Calculated properties

transition-state theory on rev-vdW-DF2//r²SCAN+rVV10 predicts that the reaction Hf(NMe2)4 → Hf(NMe2)3* + NMe2* (Hf(NMe2)4 = tetrakis(dimethylamido)hafnium) at a full inhibitor layer of butanethiol (bound by BuSH → C4H9S* + H*; 0.8 per nm²) on clean, unfunctionalized surface of amorphous HfO$_2$ (1.19 nm² cell, gas at 10 Pa) (remark: not checked against measurements; an unconfirmed saddle; one patch of a glass that a learned potential made; with estimated vibrations) has an Arrhenius activation energy of the reaction from the adsorbed state at 250 °C of 1.19 eV, a log10 of the first-order rate constant for reaction of the adsorbed species, in s⁻¹, at 250 °C of 1.7, a log10 of the backward rate constant (s⁻¹) at 250 °C of 9.1 and a log10 of the forward turnover frequency in s⁻¹ at 250 °C, neglecting the reverse reaction of 1.7.